Simulation summary

compound & space group & functional & result \\
\hline
IrTeBr & #12 & r2SCAN+D3(BJ) & density 8.739 g/cm³; mean distance to the nearest neighbour 2.601 Å; lattice constant b 3.796 Å; lattice constant c 6.845 Å; β of the conventional cell 118.7 °; mean distance from the Ir site to its 6 nearest neighbours 2.621 Å \\
FeCo4Si & C2/m & DFT (PBEsol) & mean distance from the Si site to its 14 nearest neighbours 2.532 Å \\